DFT results

## (100) CaLa4Te5 surface in I4/mmm, no. 139, 9.0 Å film
r²SCAN results
density of states within about 0.2 eV of the Fermi level: 0.656 states/eV per atom

## Ir3Co4 in R-3m, (11-20) surface, 5.2 Å film
LDA results
density of states within about 0.2 eV of the Fermi level: 1.547 states/eV per atom
spin polarisation near the Fermi level: -18.38 %
largest spin moment on one atom: 1.843 μB

## (110) L21 NdCu2In surface, 4.7 Å film
LDA+U results
density of states within about 0.2 eV of the Fermi level: 1.256 states/eV per atom
spin polarisation near the Fermi level: 47.27 %
largest spin moment on one atom: 2.953 μB

## LaZrPd2, (110) slab, about 7 Å thick (on the ordered crystal's own axes), with Lu for the outermost La
SCAN+rVV10 results
remark: doubtful
density of states within about 0.2 eV of the Fermi level: 0.696 states/eV per atom

## (100) SrNi2P2 surface in I4/mmm, no. 139, 15.6 Å film
r2SCAN-L results
density of states within about 0.2 eV of the Fermi level: 0.655 states/eV per atom

## HfIrCoAl in F-43m, no. 216
HISS results
density of states within about 0.2 eV of the Fermi level: 0.185 states/eV per atom
spin polarisation near the Fermi level: 100 %
largest spin moment on one atom: 1.611 μB

## (110) CuAlGe surface in F-43m, no. 216, 10.1 Å film
GGA-PBEsol results
density of states within about 0.2 eV of the Fermi level: 0.370 states/eV per atom

## Au5Cu, (010) slab, about 8 Å thick ({11-20} on the underlying hexagonal axes), with Pd for the outermost Au
r²SCAN results
density of states within about 0.2 eV of the Fermi level: 0.387 states/eV per atom

## Pd2AuGa2 in P4/mbm, no. 127
mTASK results
density of states within about 0.2 eV of the Fermi level: 0.254 states/eV per atom

## (110) VPt4Pd2 surface in C2/m, no. 12, 7.0 Å film
optPBE-vdW results
density of states within about 0.2 eV of the Fermi level: 0.660 states/eV per atom

## ZrIr in Cmcm
vdW-DF3-opt2 results
density of states within about 0.2 eV of the Fermi level: 0.387 states/eV per atom

## (10-10) Ca4Pt3Ag surface in R-3m, no. 166, 7.1 Å film
HSE06 results
density of states within about 0.2 eV of the Fermi level: 0.268 states/eV per atom

## La6Co2Ni in P-31m
AM05 results
density of states within about 0.2 eV of the Fermi level: 1.029 states/eV per atom

## (110) Ba5Ga surface in P4/mmm, no. 123, 8.8 Å film
GGA-PBEsol results
density of states within about 0.2 eV of the Fermi level: 1.592 states/eV per atom

## Ta2W, (001) slab, about 10 Å thick, with Nb for the outermost Ta
HSE06 results
density of states within about 0.2 eV of the Fermi level: 0.608 states/eV per atom

## (010) MoCoNi2Si5 surface in Imm2, no. 44, 7.6 Å film
GGA-PBEsol results
density of states within about 0.2 eV of the Fermi level: 0.498 states/eV per atom

## (010) Y2FeC2 surface in C2/m, no. 12, 10.0 Å film
r2SCAN+rVV10 results
density of states within about 0.2 eV of the Fermi level: 0.417 states/eV per atom
spin polarisation near the Fermi level: 9.59 %
largest spin moment on one atom: 1.975 μB

## (010) VCr5 surface in Cmmm, no. 65, 6.0 Å film
HSE06 results
density of states within about 0.2 eV of the Fermi level: 0.678 states/eV per atom

## (010) Fe5Zn surface in Cmmm, no. 65, 17.8 Å film
r²SCAN results
density of states within about 0.2 eV of the Fermi level: 0.561 states/eV per atom
spin polarisation near the Fermi level: -47.06 %
largest spin moment on one atom: 2.918 μB

## (110) YAg8 surface in I4/mmm, no. 139, 12.4 Å film
rev-vdW-DF2 results
density of states within about 0.2 eV of the Fermi level: 0.469 states/eV per atom

## TiPt4, (001) slab, about 14 Å thick (on the ordered crystal's own axes), with Au for the outermost Pt
GGA-PBEsol results
density of states within about 0.2 eV of the Fermi level: 0.793 states/eV per atom

## (110) MoCr4 surface in I4/m, no. 87, 9.1 Å film
BEEF-vdW results
density of states within about 0.2 eV of the Fermi level: 0.899 states/eV per atom

## (001) MoAl4 surface in I4/m, no. 87, 10.5 Å film
GGA-PBEsol results
density of states within about 0.2 eV of the Fermi level: 0.496 states/eV per atom

## MgV5Ru6, (001) slab, about 13 Å thick ({110} on the underlying cubic axes), with Os for the outermost Ru
HSE06 results
density of states within about 0.2 eV of the Fermi level: 0.488 states/eV per atom